Calculated properties

At the DFT (r2SCAN) level, ZnPd3 in No. 221 ((001) plane strained biaxially by +1.5%) shows a density ρ of 10.96 g/cm³, a mean nearest-neighbour distance of 2.724 Å, a minimum distance from Zn to its nearest neighbors of 2.724 Å, a longest Zn–neighbour distance in the first coordination sphere of 2.779 Å and an out-of-plane strain normal to (001) of -2.580 %.
At the DFT (r2SCAN) level, CuNiAs in No. 129 shows a density ρ of 8.230 g/cm³, a mean nearest-neighbour distance of 2.410 Å, an a-axis length of 3.739 Å, a lattice parameter c of 5.690 Å and an average distance from the Cu site to its 10 nearest neighbors of 2.658 Å.